Simulation summary

* Hf₄AuCu (C2/m): PBEsol+SOC density of states within about 0.2 eV of the Fermi level 0.509 states/eV per atom
* Ba3Al3SiGe2 (R32), +4.5% biaxial strain in the (0001) plane, other dimensions held: SCAN density of states within about 0.2 eV of the Fermi level 0.542 states/eV per atom
* rock-salt LaAs (Fm-3m), -3% biaxial strain in the (001) plane: DFT-r2SCAN (remark: doubtful) density of states within about 0.2 eV of the Fermi level 0.053 states/eV per atom
* tetramanganese nitride (P-43m): DFT-PBEsol (remark: doubtful) density of states within about 0.2 eV of the Fermi level 1.310 states/eV per atom
* In₂Bi₂Te₃ (R-3m), in the unit cell of Al₂Bi₂Te₃: DFT (LDA) density of states within about 0.2 eV of the Fermi level 0.362 states/eV per atom
* TiMoAl₄ (Amm2), (010)-plane biaxial strain: -2%: optB88-vdW density of states within about 0.2 eV of the Fermi level 0.658 states/eV per atom
* Mn₂NiCu (R3m), +3.6% shear, axes [0001] and [11-20]: r²SCAN+rVV10 density of states within about 0.2 eV of the Fermi level 1.188 states/eV per atom, mean Fermi velocity 2.475 10⁵ m/s
* NaZn₂Ge₂ (I4/mmm), +2% uniaxial deformation along [001], cell otherwise fixed: DFT-PBEsol density of states within about 0.2 eV of the Fermi level 0.192 states/eV per atom, energy relative to the unstrained cell 2.933 meV/atom, uniaxial stress, positive in tension 2.453 GPa
* Pt3Ni3Ge2Si (Pm), -4.5% biaxial strain in the (001) plane, other dimensions held: DFT-PBEsol density of states within about 0.2 eV of the Fermi level 0.227 states/eV per atom, energy relative to the unstrained cell 87.46 meV/atom, mean in-plane stress, positive in tension -25.84 GPa
* BaCaPd₄Bi₄ (I4/mmm): WC density of states within about 0.2 eV of the Fermi level 0.533 states/eV per atom
* BaSrNiAsO6 (F-43m), +3% uniaxial strain along [001]: WC (remark: doubtful) density of states within about 0.2 eV of the Fermi level 0.409 states/eV per atom
* CrMnO4 (Cmmm), at 5 GPa: rSCAN density of states within about 0.2 eV of the Fermi level 0.205 states/eV per atom, spin polarisation near the Fermi level -98.87 %, largest spin moment on one atom 2.595 μB
* Ti₄CN₃ (C2/m): optB88-vdW density of states within about 0.2 eV of the Fermi level 0.375 states/eV per atom
* NaCl-type cadmium selenide: DFT (LDA) (remark: doubtful) density of states within about 0.2 eV of the Fermi level 0.226 states/eV per atom
* CoNiGe₂ (Pmc2₁), (100)-plane biaxial strain: -0.75%: DFT-PBE density of states within about 0.2 eV of the Fermi level 0.354 states/eV per atom, energy relative to the unstrained cell 0.488 meV/atom, mean in-plane stress, positive in tension -0.944 GPa
* rocksalt zirconium monocarbide (Fm-3m): DFT-PBE density of states within about 0.2 eV of the Fermi level 0.154 states/eV per atom, mean Fermi velocity 5.639 10⁵ m/s
* ordered GaP₀.₅Sb₀.₅ (R3m), (0001)-plane biaxial strain: -1%: DFT (LDA) density of states within about 0.2 eV of the Fermi level 0.041 states/eV per atom, energy relative to the unstrained cell 2.250 meV/atom, mean in-plane stress, positive in tension -1.564 GPa
* Pd₂NiGe₂Si (P-4m2), ε_biax = -3.6% in the (001) plane, all other strains zero: DFT-PBEsol density of states within about 0.2 eV of the Fermi level 0.278 states/eV per atom, energy relative to the unstrained cell 48.20 meV/atom, mean in-plane stress, positive in tension -16.06 GPa
* CuBiOTe (P4/nmm), ε_biax = +2% in the (100) plane, all other strains zero: DFT-PBEsol (remark: doubtful) density of states within about 0.2 eV of the Fermi level 0.117 states/eV per atom
* ordered W₀.₅Mo₀.₅Si₂ (C2/m): revPBE density of states within about 0.2 eV of the Fermi level 0.085 states/eV per atom
* HfZrCN (R3m): DFT-PBEsol density of states within about 0.2 eV of the Fermi level 0.251 states/eV per atom
* VPd₃Ni₂SiGe₂ (Pm): DFT-PBEsol density of states within about 0.2 eV of the Fermi level 0.666 states/eV per atom, spin polarisation near the Fermi level -17.91 %, largest spin moment on one atom 1.000 μB
* GeTa₂C₂Sn (P3m1): DFT-PBE density of states within about 0.2 eV of the Fermi level 0.521 states/eV per atom
* Pt₃Hg (Pm-3m): WC density of states within about 0.2 eV of the Fermi level 1.017 states/eV per atom, mean Fermi velocity 3.784 10⁵ m/s
* GaAl₂ (I4/mmm), +1.6% uniaxial deformation along [100], cell otherwise fixed: DFT-PBE (remark: doubtful: the k-mesh, or the interpolation on it, may be too coarse) density of states within about 0.2 eV of the Fermi level 0.356 states/eV per atom, mean Fermi velocity 13.21 10⁵ m/s
* 1T-niobium diselenide (P-3m1), (0001)-plane biaxial strain: -1.5%: PBE+D3(BJ) density of states within about 0.2 eV of the Fermi level 0.517 states/eV per atom, mean Fermi velocity 5.529 10⁵ m/s, energy relative to the unstrained cell 5.404 meV/atom, mean in-plane stress, positive in tension -2.788 GPa
* WZrS₃Se (P3m1), (0001)-plane biaxial strain: +2.4%: PBE+D3(BJ) (remark: doubtful) density of states within about 0.2 eV of the Fermi level 0.242 states/eV per atom
* HfMoPt₈ (P-1), uniaxial strain ∥ [001]: +2.4%: DFT-PBE density of states within about 0.2 eV of the Fermi level 1.021 states/eV per atom
* Ag5CuIn2 (Pmm2): DFT-r2SCAN density of states within about 0.2 eV of the Fermi level 0.307 states/eV per atom
* Pt4PbBi2Sb (Pmm2), +3% biaxial strain in the (001) plane: DFT-PBE density of states within about 0.2 eV of the Fermi level 0.508 states/eV per atom, mean in-plane stress, positive in tension 3.773 GPa
* MnSnSe₃ (R3), FM spin arrangement: DFT-PBEsol density of states within about 0.2 eV of the Fermi level 0.410 states/eV per atom, spin polarisation near the Fermi level 12.24 %, largest spin moment on one atom 3.913 μB
* ordered NiGe₀.₂₅Si₀.₇₅ (R3): DFT-PBEsol density of states within about 0.2 eV of the Fermi level 0.360 states/eV per atom